Computed values

formula  symmetry  case  functional  remark  result
PdNiP  P-62m  -  DFT-PBEsol  -  density of states within about 0.2 eV of the Fermi level 0.630 states/eV per atom
rhombohedral C1 Ga1 O1 Y1  #166  -4.5% strain along [11̄00], no Poisson relaxation  DFT-PBEsol  without LO-TO splitting  highest zone-center phonon frequency 678 cm⁻¹
tetragonal Ag1 Au1 Sc2  #123  -  MS2  doubtful: it includes the strain energy of another functional's geometry  formation energy -0.6 eV per atom
monoclinic Gd1 Mg5  #10  -  DFT (r2SCAN)  doubtful: it relaxed to a cell whose proportions differ from the given one's by over 8%  theoretical band gap 0.0 eV
orthorhombic Ba4 Cd1 Zn1  #65  -  PET-MAD-S 1.6 (machine-learned potential)  -  volume 45 Å³ per atom
cubic Au1 In1 Ti1  #216  -  evGW@r2SCAN  -  theoretical band gap 0.5 eV
Pb4Cd2S3Se3  C2/m  +2.25% uniaxial strain along [010]  hybrid DFT (HSE06)  without LO-TO splitting  highest zone-center phonon frequency 206 cm⁻¹
tetragonal Mo1 Ta2 W2  #107  -  HSE12s  -  density of states within about 0.2 eV of the Fermi level 0.478 states/eV per atom
tetragonal Ag2 Eu1 Si2  #139  -  hybrid DFT (HSE06)  -  density of states within about 0.2 eV of the Fermi level 0.266 states/eV per atom; spin polarisation near the Fermi level 4.51 %; largest spin moment on one atom 6.931 μB
monoclinic Ge7 Pb2 Si1  #8  -  MACE-MPA-0 (machine-learned potential)  -  formation energy 0.1 eV per atom
tetragonal Ag1 In1 Se4 Zn2  #121  -  DFT-PBEsol  -  bulk modulus 59 GPa
orthorhombic Br3 F1  #36  at 6 gigapascals  HSE06+D3  -  longest distance from F to its first shell of neighbours 1.898 Å; change in volume -29.93 %
hexagonal Co1 N2 W1  #186  -  PET-OMat-S (machine-learned potential)  not the ground state  lowest optical phonon at the zone centre (negative if imaginary) 48.45 cm⁻¹
Ti3WZn2  P4/mmm  -  PET-OMat-S (machine-learned potential)  -  volume 16 Å³ per atom
tetragonal Al1 As1 Ni5  #123  -  DFT (r2SCAN)  -  resistivity from phonons at 300 K (in the basal plane) 13.80 μΩ cm; resistivity from phonons at 300 K (along c) 9.033 μΩ cm; electron-phonon coupling constant λ 0.074; electrons' mean free path at 300 K 29.60 nm
t-ZrO₂  -  +2% strain along [001], no Poisson relaxation  DFT (r2SCAN)  -  mean distance to the nearest neighbour 2.068 Å; shortest distance from O to its first shell of neighbours 2.068 Å; longest distance from O to its first shell of neighbours 2.068 Å
rhombohedral Cu1 Ni2 Pd1 Sc4  #166  +3% [0001]/[11̄00] shear strain  HSE12s  -  theoretical band gap 0.0 eV
TaB  Cmcm  +1.6% biaxial strain in the (001) plane  TM  -  density of states within about 0.2 eV of the Fermi level 0.226 states/eV per atom; mean Fermi velocity 6.330 10⁵ m/s; energy relative to the unstrained cell 10.59 meV/atom; mean in-plane stress, positive in tension 9.317 GPa
cubic Ag1 Cd1 Y2  #225  -  N12  -  density of states within about 0.2 eV of the Fermi level 0.889 states/eV per atom; mean Fermi velocity 3.580 10⁵ m/s; shear modulus (Hill average) 27.19 GPa; Young's modulus (Hill average) 71.68 GPa; elastic constant C11 86.95 GPa; elastic constant C12 55.00 GPa
monoclinic B2 Ba1 Cd1 O6 Sr1  #8  -  DFT-PBEsol  without LO-TO splitting  highest zone-center phonon frequency 1239 cm⁻¹
tetragonal Fe1 I4 Li1  #82  -  HISS  not the ground state  elastic constant C33 8.63 GPa; elastic constant C44 4.16 GPa; largest spin moment on one atom 4.015 μB; Poisson's ratio (Hill average) 0.230; longitudinal speed of sound in a polycrystal 1.395 km/s; transverse speed of sound in a polycrystal 0.826 km/s
hexagonal Hg1 Pb1 Se1 Te1  #187  keeping the SnHgSeTe lattice  DFT (r2SCAN)  -  density of states within about 0.2 eV of the Fermi level 0.176 states/eV per atom
HfPbSi2O8  I-4m2  -  DFT-PBEsol  -  volume 11 Å³ per atom
Rb2K2CdP2  R-3m  -  DFT (r2SCAN)  -  hole mass (harmonic mean over directions) 2.023 m_e